DFT results

| Crystal | Symmetry | System | Theory | Formation enthalpy [eV] |
|---|---|---|---|---|
| Ti-Cu-Al compound Ti₄CuAl | #123 | neutral point defect Al_Cu, relative to the pure elements, supercell of 24 atoms | r²SCAN | -0.36 |